FrPd2Sb (space group #59) was studied in r2SCAN+rVV10, where its interband ε2 at 3 eV equals 7.4 and its interband ε2 at 5 eV equals 4.3.

Sr2AuIn7 (space group #115) was studied in r2SCAN, where its 450 nm reflectance equals 65 %, its 550 nm reflectance equals 61 %, its 633 nm reflectance equals 61 % and its 650 nm reflectance equals 61 %.

Within r2SCAN, Mn2FeAl (space group #44) is found to have a manganese 3d density of states at the Fermi energy per eV per manganese atom of 0.38, an iron 3d density of states at the Fermi energy per eV per iron atom of 0.53 and an aluminum 3p density of states at the Fermi energy per eV per aluminum atom of 0.21.

Within r2SCAN+U+rVV10, K3Tl3VBr8 (space group #166) is found to have a me* of 2.70 mₑ.

Within r2SCAN, V2Rh3Pt3 (space group #187) is found to have an unscreened plasma frequency of 3.63 eV, an rms band velocity at the Fermi level of 2.89 ×10⁵ m/s, a resistivity–mean free path product (ρλ) of 11.7 ×10⁻¹⁶ Ω m², a minimum plasma frequency of 3.52 eV, a maximum Drude plasma frequency of 3.85 eV and a ρλ product along the best axis of 9.91 ×10⁻¹⁶ Ω m².

Within r2SCAN, Mg2Zn5Ga3 (space group #72) is found to have a density of states at the Fermi level of 0.20 per eV per atom.

V3MoO6 (space group #146) was studied in r2SCAN+U, where its single-crystal elastic constant C15 equals 5.4 GPa.

Within r2SCAN, La3Ag4Sn2 (space group C2/m) is found to have a mean Bader basin volume V_Bader of La of 24.0 Å3, a mean Bader basin volume V_Bader of Ag of 25.6 Å3 and a mean Bader basin volume V_Bader of Sn of 31.8 Å3.

Within r2SCAN+rVV10, Cs2KTl3Cl6 (space group #12) is found to have a DOS effective mass md* of the conduction band of 1.3 mₑ, a NC (300 K) of 3.6e+19 cm⁻³, an energy distance from the lowest conduction band to the next of 0.20 eV, a hole effective mass mp* of 2.1 mₑ, a hole DOS effective mass of 3.9 mₑ and a VB effective density of states at 300 K of 1.9e+20 cm⁻³.

RbErZnS3 (space group #63) was studied in r2SCAN+rVV10, where its DOS effective mass md* of the conduction band equals 0.80 mₑ, its NC (300 K) equals 1.8e+19 cm⁻³, its energy distance from the lowest conduction band to the next equals 0.31 eV, its hole effective mass mp* equals 0.84 mₑ, its hole DOS effective mass equals 1.4 mₑ and its VB effective density of states at 300 K equals 4.4e+19 cm⁻³.

Within r2SCAN, Li2RhPtCd2In2 (space group #115) is found to have a minimum Li–In interatomic distance of 2.78 Å, a minimum Rh–In interatomic distance of 2.78 Å, a minimum Li–Cd interatomic distance of 2.79 Å and a minimum Pt–Cd interatomic distance of 2.82 Å.

Within HSE06, Na3InCr2S6 (space group #12) is found to have a calculated electronic band gap of 2.69 eV.